crystal & space group & case & functional & remark & ΔH$_f$ [eV/atom] & measured \\
\hline
K6MnCl8 & Fm-3m & - & PET-OMat-S (machine-learned potential) & - & -1.95 & - \\
TiMoRu2 & P4/mmm & - & r²SCAN & - & -0.30 & - \\
SrRuSe$_3$ & Imma & - & MACE-MPA-0 (machine-learned potential) & - & -0.73 & - \\
ordered Ta$_{0.125}$Nb$_{0.875}$N & P2/m & - & MACE-MPA-0 (machine-learned potential) & - & -0.95 & - \\
Ti$_2$V$_2$Si$_3$Sn & Pm & - & GGA-PBE & - & -0.35 & - \\
ordered InP$_{0.375}$As$_{0.625}$ & Amm2 & Amm2 order with 42% unlike pairs & GGA-PBEsol & - & -0.19 & - \\
MgCd$_2$Zn$_2$S$_5$ & C2/m & - & MACE-MPA-0 (machine-learned potential) & - & -0.66 & - \\
β-germanium nitride & P6$_3$/m & - & r²SCAN & doubtful: it includes the strain energy of another functional's geometry & -0.16 & Ge3N4 (phase not stated): formation enthalpy = -65.3 kJ/mol (298 K) \\